First-principles data

crystal; symmetry; system; experiment; theory; remark; ΔHf [eV per atom]
trigonal Ba3Bi2S8; No. 164; -; -; PBEsol+D3(BJ); -; -1.03
trigonal Co3Ni3Pd2; No. 156; -; -; HSE06 hybrid DFT; doubtful: the cell isn't fully relaxed; -0.04
monoclinic PtS8Se2Sn4; No. 8; -; -; PET-MAD-S 1.6+D3(BJ) (machine-learned potential); -; -0.55
monoclinic I6InY; No. 5; 2D sheet, layer number N = 1; -; PET-OMAD-S+D3(BJ) (machine-learned potential); -; -1.20
trigonal Al6C5NTi12; No. 162; -; -; DFT-LDA; doubtful: it includes the strain energy of another functional's geometry; -0.92
rhombohedral GeS3Zn; No. 148; -; -; r2SCAN+D3(BJ); -; -0.50
monoclinic AlInSc2Se6; No. 8; -; -; PET-MAD-S 1.6+D3(BJ) (machine-learned potential); -; -1.34
beta-P2Zn; No. 14; -; P2Zn (phase not stated): formation enthalpy -24.3 kcal/mol, or -0.351 eV/atom (298 K); rMS-RPBEl; doubtful: it includes the strain energy of another functional's geometry; -0.22